Computed values

the saddle point for the gas-phase SiF4 + CH3C(O)OH → SiF3OC(CH3)(O) + HF protonolysis reaction (on the singlet potential energy surface) was studied in ωB97X-D3(BJ), where its H···F separation in the nascent bond equals 1.03 angstrom and its Mayer bond order between the bond-forming H and F atoms equals 0.70. Within ωB97X-D3(BJ), the saddle point for the gas-phase GaF2I + HI → GaFI2 + HF protonolysis reaction (on the singlet potential energy surface) is found to have a H···F separation in the nascent bond of 1.44 angstrom and a Mayer bond order between the bond-forming H and F atoms of 0.19. Within ωB97X-V, the saddle point for the gas-phase RuO(NH2)2F2 + NH3 → RuO(NH2)3F + HF protonolysis reaction (on the singlet potential energy surface) is found to have a H···F separation in the nascent bond of 1.24 angstrom and a Mayer bond order between the bond-forming H and F atoms of 0.40. the saddle point for the gas-phase InH2F + H2 → InH3 + HF protonolysis reaction (on the singlet potential energy surface) was studied in ωB97X-D3(BJ), where its H···F separation in the nascent bond equals 1.19 angstrom and its Mayer bond order between the bond-forming H and F atoms equals 0.39.